* amorphous SiO$_{2}$ with 4.1×10¹⁴ OH/cm², (1-ethyl-1,4-cyclohexadiene)(ethylbenzene)ruthenium adsorbed on a full inhibitor layer of bis(dimethylamino)dimethylsilane (bound by SiMe2(NMe2)2 + H* → SiC4H12N* + C2H7N; 2.1 per nm²), less one molecule per cell,, 1.45 nm² supercell: transition-state theory on rev-vdW-DF2//r2SCAN+rVV10 (remark: not checked against measurements; one patch of a glass that a learned potential made; the reference layer relaxed to a lower form; the slab has a lower form; with estimated vibrations) Arrhenius activation energy for molecular desorption (250 °C) 0.85 eV, common logarithm of k$_{des}$ in s⁻¹ for the molecularly adsorbed species leaving intact at 150 °C 8.9, common logarithm of k$_{des}$ in s⁻¹ for the molecularly adsorbed species leaving intact at 250 °C 10.9, common logarithm of k$_{des}$ in s⁻¹ for the molecularly adsorbed species leaving intact at 350 °C 12.2
* amorphous HfO$_{2}$ with 6.7×10¹⁴ OH/cm², H2O adsorbed on a full inhibitor layer of methanesulfonic acid (bound by MeSO3H + OH* → CH3SO3* + H2O; 4.2 per nm²), 1.19 nm² supercell: transition-state theory on optB88-vdW//r2SCAN+rVV10 (remark: r2SCAN+rVV10 missed its lab check on layers' densities and losses; one patch of a glass that a learned potential made) Arrhenius activation energy for molecular desorption (250 °C) 0.78 eV, common logarithm of k$_{des}$ in s⁻¹ for the molecularly adsorbed species leaving intact at 150 °C 7.2, common logarithm of k$_{des}$ in s⁻¹ for the molecularly adsorbed species leaving intact at 250 °C 9.0, common logarithm of k$_{des}$ in s⁻¹ for the molecularly adsorbed species leaving intact at 350 °C 10.2, common logarithm of k$_{des}$ in s⁻¹ for the molecularly adsorbed species leaving intact at 450 °C 11.1
* hydroxylated m-ZrO$_{2}$($\bar{1}$11), bridging OH coverage 4.5 nm⁻², MoO2Cl2 adsorbed on a full inhibitor layer of bis(dimethylamino)dimethylsilane (bound by SiMe2(NMe2)2 + H* → SiC4H12N* + C2H7N; 2.3 per nm²), less one molecule per cell,, 1.33 nm² supercell: transition-state theory on HSE06-D3(BJ)//r2SCAN+rVV10 (remark: not checked against measurements; with estimated vibrations) Arrhenius activation energy for molecular desorption (400 °C) 2.94 eV, common logarithm of k$_{des}$ in s⁻¹ for the molecularly adsorbed species leaving intact at 250 °C -9.7, common logarithm of k$_{des}$ in s⁻¹ for the molecularly adsorbed species leaving intact at 400 °C -3.3, common logarithm of k$_{des}$ in s⁻¹ for the molecularly adsorbed species leaving intact at 550 °C 0.7
* clean W(110), tetrakis(dimethylamido)hafnium adsorbed on a full inhibitor layer of bis(dimethylamino)dimethylsilane (bound by SiMe2(NMe2)2 → SiC4H12N* + C2H6N*; 1.3 per nm²), less one molecule per cell,, 1.48 nm² supercell: transition-state theory on rev-vdW-DF2//r2SCAN+rVV10 (remark: not checked against measurements; with estimated vibrations) Arrhenius activation energy for molecular desorption (250 °C) 2.04 eV, common logarithm of k$_{des}$ in s⁻¹ for the molecularly adsorbed species leaving intact at 150 °C -0.6, common logarithm of k$_{des}$ in s⁻¹ for the molecularly adsorbed species leaving intact at 250 °C 4.0, common logarithm of k$_{des}$ in s⁻¹ for the molecularly adsorbed species leaving intact at 350 °C 7.2